formula & symmetry & functional & lowest zone-center optical phonon frequency (negative if imaginary) [cm⁻¹] \\
\hline
trigonal Al4SSe2Te & P3m1, trigonal & SevenNet-l3i5+D3(BJ) (machine-learned potential) & 16.13 \\